compound; space group; method; V/N [Å3/atom]
LaCoAl; C2/m; r²SCAN; 20.2
MoAlO4; Cmmm; r²SCAN; 9.9